Simulation summary

| Crystal | Case | Functional | Si-N WBO (bond to leaving group) | IAO atomic charge at the Si centre [e] | IAO charge on the leaving N [e] |
|---|---|---|---|---|---|
| fourth intermediate in the aqueous cleavage of the Si-N bond of Si(SiH3)(NH2)2-NHSiH3 (a cluster model of silicon-rich nitride) by HF | 3 further explicit waters, etchant at 1 mol/L, associative path; at this point: adduct | ωB97M-V/SMD//B3LYP-D4 | 0.45 | 1.47 | -0.96 |